Simulation summary

r²SCAN+rVV10 gives ZnHfN2 (210) [Pna21, #33] (remark: may be polar) a γ_surf of 2.09 J/m2.
HSE06 predicts that Nb8Mo7SbO32 [Fmm2, #42] has a ΔEf of -2.25 eV atom⁻¹.